First-principles data

With PBEsol, we obtain for a Heusler Ni$_2$CuSb(110) slab (film thickness 4.2 Å) a WF of 4.61 eV.
Calculations on a Lu-on-La substitution (Lu$_{La}$) in La$_2$Cu$_2$O$_5$ (Pbam) (substitution level 1/8) with r²SCAN yield a DOS within ~0.4 eV of E$_F$ of 0.250 states/eV per atom.
With PBEsol, we obtain for a neutral Cr-site vacancy (V$_{Cr}$) in CrMn$_2$Al (P4/mmm) (32-site supercell) (remark: doubtful) an average outward relaxation of the first-neighbor shell around the defect of -0.048 Å and a maximum host-atom displacement Δr$_{max}$ of 0.048 Å.
With HISS, we obtain for a Nb$_3$W$_2$Mo$_2$(10$\bar{1}$1) slab (R$\bar{3}$m) (film thickness 3.8 Å) (remark: doubtful: it includes the strain energy of another functional's geometry) a surface energy σ of 3.56 J m⁻².
Calculations on a P-on-S substitution (P$_{S}$) (site 2 of 2) in BaLaMn$_2$S$_5$ (P4/mmm) (substitution level 1/20) with PBEsol (remark: not the ground state) yield a DOS within ~0.4 eV of E$_F$ of 0.373 states/eV per atom, a near-E$_F$ spin polarization of -3.60 %, a total magnetic moment per cell of 32.9 Bohr magnetons and a largest single-site spin moment (m$_{max}$) of 3.622 Bohr magnetons.
With LDA, we obtain for a sheet of TiSn2Se6 (C2/m) (2 layers) a DOS within ~0.2 eV of E$_F$ of 0.263 states/eV per atom.
Calculations on CaMnF$_6$ (Fm$\bar{3}$m) with MS-B86bl yield a magnetic moment per atom of 0.38 μ_B/atom.
With PBE0@PBE, we obtain for a 2D form of ordered GaSe$_{0.5}$S$_{0.5}$ (R3m) (2-layer slab) a computed electronic band gap of 3.25 eV.
With LDA, we obtain for an ordered Cd$_{0.8}$Hg$_{0.2}$Se(100) slab (I$\bar{4}$m2) (film thickness 8.6 Å) an E$_{vac}$ − E$_{CBM}$ of 4.79 eV.
With HSE06, we obtain for ordered InP$_{0.6}$Sb$_{0.4}$ (Imm2) a computed electronic band gap of 0.24 eV.
Calculations on a TaIrSi(001) slab (Pnma) (film thickness 14.5 Å) with r²SCAN+D3(BJ) yield a surface energy σ of 3.60 J m⁻².
Calculations on AuNiBi (F$\bar{4}$3m) with OFR2 yield a DOS within ~0.4 eV of E$_F$ of 0.502 states/eV per atom.